Simulation summary

Calculations on Ni3Pd13Te2 [C2/m] with PBEsol yield a calculated density of 11.42 g/cm^3, a decomposition energy ΔE_d (compound minus competing phases) of 53 meV per atom and an electronic DOS g(E_F) of 1.20 per eV per atom.
Calculations on SrCO3 [P63/mmc] with r2SCAN yield a calculated density of 2.85 g/cm^3, a decomposition energy ΔE_d (compound minus competing phases) of 156 meV per atom and a cohesion energy of 5.89 eV/atom. When SrCO3 (strontianite, Pnma) is measured, the density is 3.7 g/cm³.
With r2SCAN+rVV10, we obtain for TeSO [P-1] a calculated density of 4.63 g/cm^3, a decomposition energy ΔE_d (compound minus competing phases) of 42 meV per atom and a cohesion energy of 3.37 eV/atom.
Calculations on Y2MgO4 [P21/c] with r2SCAN yield a calculated density of 4.84 g/cm^3 and a cohesion energy of 6.56 eV/atom.
With r2SCAN+rVV10, we obtain for YAuSe2 [P3m1] a calculated density of 7.26 g/cm^3, a decomposition energy ΔE_d (compound minus competing phases) of 170 meV per atom and a cohesion energy of 4.62 eV/atom.
With r2SCAN, we obtain for Y2Si [P-62m] a calculated density of 4.48 g/cm^3, a decomposition energy ΔE_d (compound minus competing phases) of 35 meV per atom, a cohesion energy of 4.97 eV/atom and an electronic DOS g(E_F) of 0.35 per eV per atom.
With r2SCAN, we obtain for AgAlTe2 (silver aluminum ditelluride) [Pmc21] a calculated density of 5.27 g/cm^3, a decomposition energy ΔE_d (compound minus competing phases) of 17 meV per atom and a cohesion energy of 3.17 eV/atom.
With r2SCAN+rVV10, we obtain for Ni3InP5 [Pmn21] a calculated density of 5.64 g/cm^3, a decomposition energy ΔE_d (compound minus competing phases) of 45 meV per atom, a cohesion energy of 4.31 eV/atom and an electronic DOS g(E_F) of 0.21 per eV per atom.
Calculations on Ag2ZnPtS4 [P21/c] with r2SCAN+rVV10 yield a calculated density of 6.83 g/cm^3 and a cohesion energy of 3.62 eV/atom.
Calculations on Zn3ZrS5 [C2/m] with r2SCAN+rVV10 yield a calculated density of 3.96 g/cm^3, a decomposition energy ΔE_d (compound minus competing phases) of 100 meV per atom and a cohesion energy of 4.08 eV/atom.
With r2SCAN+U, we obtain for Fe8Ti3O16 [P-1] a calculated density of 4.59 g/cm^3 and a decomposition energy ΔE_d (compound minus competing phases) of 124 meV per atom.
With r2SCAN+U, we obtain for SrTi3O4 [C2/m] a calculated density of 4.60 g/cm^3 and a decomposition energy ΔE_d (compound minus competing phases) of 99 meV per atom.
Calculations on Sr2SbF [Cmce] with r2SCAN yield a calculated density of 4.33 g/cm^3, a decomposition energy ΔE_d (compound minus competing phases) of 102 meV per atom and a cohesion energy of 4.05 eV/atom.
Calculations on AlHfVO6 [P21/c] with r2SCAN yield a calculated density of 6.68 g/cm^3, a decomposition energy ΔE_d (compound minus competing phases) of 81 meV per atom and a cohesion energy of 6.61 eV/atom.
Calculations on ZnSnSiO5 [Pnma] with r2SCAN+rVV10 yield a calculated density of 4.91 g/cm^3, a decomposition energy ΔE_d (compound minus competing phases) of 51 meV per atom and a cohesion energy of 5.28 eV/atom.
With r2SCAN, we obtain for MgBe4O5 [R3m] a calculated density of 3.08 g/cm^3 and a cohesion energy of 5.94 eV/atom.
With r2SCAN, we obtain for U3N5 [P21/c] a calculated density of 11.33 g/cm^3, a decomposition energy ΔE_d (compound minus competing phases) of 7 meV per atom and a cohesion energy of 6.70 eV/atom.
With r2SCAN, we obtain for Li2NbO3 [Immm] a calculated density of 4.69 g/cm^3, a decomposition energy ΔE_d (compound minus competing phases) of 82 meV per atom, a cohesion energy of 5.56 eV/atom and an electronic DOS g(E_F) of 0.22 per eV per atom.
With r2SCAN, we obtain for Co3Cd4Sn3 [Im-3m] a calculated density of 8.39 g/cm^3, a cohesion energy of 2.60 eV/atom and an electronic DOS g(E_F) of 0.429 per eV per atom.
With r2SCAN+rVV10, we obtain for NbTeF2 [R-3] a calculated density of 4.87 g/cm^3, a decomposition energy ΔE_d (compound minus competing phases) of 183 meV per atom, a cohesion energy of 4.83 eV/atom and an electronic DOS g(E_F) of 0.20 per eV per atom.
Calculations on ScRu3Au [P2/c] with r2SCAN yield a calculated density of 11.52 g/cm^3, a decomposition energy ΔE_d (compound minus competing phases) of 62 meV per atom, a cohesion energy of 5.60 eV/atom and an electronic DOS g(E_F) of 0.64 per eV per atom.
Calculations on Au2SbI [P-1] with r2SCAN+rVV10 yield a calculated density of 9.94 g/cm^3, a decomposition energy ΔE_d (compound minus competing phases) of 60 meV per atom, a cohesion energy of 3.05 eV/atom and an electronic DOS g(E_F) of 0.24 per eV per atom.
Calculations on Cu2SiO4 [P42/mcm] with r2SCAN+U yield a calculated density of 4.70 g/cm^3 and a decomposition energy ΔE_d (compound minus competing phases) of 101 meV per atom.
Calculations on BeH(BH4) [C2221] with r2SCAN yield a calculated density of 0.58 g/cm^3, a decomposition energy ΔE_d (compound minus competing phases) of 48 meV per atom and a cohesion energy of 3.17 eV/atom.